Simulation summary

TcGe63 [P-43m, No. 215] / r²SCAN / formation energy: 0.03 eV/atom